First-principles data

Q: What does DFT (r2SCAN) give for an O atom (bonded to 2 Ga and 1 Zn; 2.87 Å from the defect) at interstitial H (charge -1; as H on metal; nearest metals Ga at 1.5 Å, Ga at 3.3 Å, Zn at 3.3 Å, Ga at 3.3 Å and Ga at 3.4 Å) in amorphous Ga-Zn oxide (Ga:Zn = 2:1) (remark: not checked against measurements; a learned potential made the glass; usually not the lowest form at this charge; includes a lasting rearrangement of the glass; without the cell's charged background, about 0.2 eV higher per unit of positive charge; with the core hole its sign may differ)?
A: The initial-state O 1s core-level binding energy shift relative to the O average in the defect-free film is -0.33 eV and the O 1s binding energy shift without final-state effects, relative to the same atom in the absence of the defect is -0.35 eV.